CdS(110) (F-43m) covered by TmTl(110) (Pm-3m)
functional: r2SCAN+rVV10
shortest distance across: 2.55 Å
interface dipole: -0.43 eV

P63/mmc Cr2AlC(0001) on Pnma SrIn2O4(001)
functional: r2SCAN+rVV10
shortest distance across: 1.92 Å
interface dipole: 1.44 eV

SiO2(001) (P4_12_12) covered by MoSi2(001) (I4/mmm)
functional: r2SCAN+rVV10
shortest distance across: 1.66 Å

PtP2(100) (Pa-3) covered by VTc(100) (Pm-3m)
functional: r2SCAN+rVV10
shortest distance across: 2.32 Å
interface dipole: -1.25 eV